First-principles data

When interstitial O in amorphous InGaZnO4 (cooled at 270 K/ps) (at a site where it rests at charge 0 as a peroxide ion, with O bonded to In at 2.18 Å, In at 2.21 Å, and O bonded to In at 2.11 Å) is calculated with HISS (remark: a learned potential made the glass; not checked against measurements, and a related check on crystals missed; a single hole may be bound too weakly; one site in one model), the effective correlation energy U is -1.52 eV.